Computed values

| crystal | symmetry | system | functional | result | experiment |
|---|---|---|---|---|---|
| chloryl fluoride | No. 19 | - | diffusion Monte Carlo on cohesion (with LDA's fixed nodes) | DMC cohesive energy 1.95 eV per atom | - |
| potassium tetrachlorochromate(II) | No. 139 | - | hybrid DFT (HSE06) | computed E$_g$ (direct) 1.85 eV | - |
| Ba$_4$Fe$_2$S$_4$I$_5$ | No. 87 | - | r2SCAN+rVV10 | density 4.86 g/cm3; decomposition energy (negative if stable) -45 meV/atom; cohesive energy (E$_{coh}$) 4.34 eV per atom | - |
| LiBiO$_2$ | No. 107 | - | DFT (r2SCAN) | computed E$_g$ (direct) 2.65 eV | - |
| rhombohedral La2NiMnO6 | R-3 | transition: Curie | r2SCAN+U fit to orders, Monte Carlo | Curie temperature T$_C$ by total-energy mapping 257 K | La2NiMnO6 (double perovskite): Curie temperature = 275 K |
| Li2MgMnN2 | P4/nmm | - | DFT (r2SCAN) | atomic volume 10.6 A^3/atom | - |
| Li2Fe2MoO5 | P-1 | - | r2SCAN+U | net magnetization 0.90 μB/atom | - |
| silver(I) selenide | No. 19 | - | r2SCAN+rVV10 | ΔH$_f$ -0.12 eV per atom | formation enthalpy = -37.67 kJ/mol |
| Pd$_2$PtSn | No. 123 | - | DFT (r2SCAN) | net magnetization 0.00 μB/atom | - |
| indium disilicate | No. 12 | - | DFT (r2SCAN) | incompressibility 171 GPa | - |
| Pb2Hf5O12 | C2 | - | DFT (PBE) | ΔH$_f$ -2.92 eV per atom | - |
| LiLa$_3$SnS$_7$ | No. 173 | - | DD-r2SCANH with spin-orbit coupling | computed VBM–CBM gap 3.46 eV | band gap = 2.4 eV (hexagonal) |
| Ba$_3$Fe$_2$O$_5$Te | No. 123 | - | DFT (r2SCAN) | atomic volume 17.9 A^3/atom | - |
| SrCaHf$_2$O$_6$ | No. 26 | - | DFT (r2SCAN) | density 7.31 g/cm3; decomposition energy (negative if stable) 10 meV/atom; cohesive energy (E$_{coh}$) 7.01 eV per atom | - |
| Ti$_6$InGaN$_2$ | No. 225 | - | DFT (r2SCAN) | density 5.85 g/cm3; decomposition energy (negative if stable) 50 meV/atom; cohesive energy (E$_{coh}$) 5.30 eV per atom; density of states at the Fermi level 0.90 per eV per atom | - |
| RbSrBr$_3$ | No. 63 | - | DFT (r2SCAN) | r2SCAN-calculated ε$_{inf}$ 2.80 | - |